DFT results

RPBE run on WSi2 in I4/mmm, W-Si divacancy (remark: not checked against measurements; uses lower magnetic states in which it wasn't relaxed; may not be converged with the cell's size) finished: binding energy (Si vacancy and W vacancy, positive = bound) = 0.32 eV
HSE06 run on Mo-site Zr next to a S-site O in an unsupported 2H-MoS₂ monolayer (remark: not checked against measurements) finished: binding energy (neutral pair from neutral constituents, positive = bound) = 0.59 eV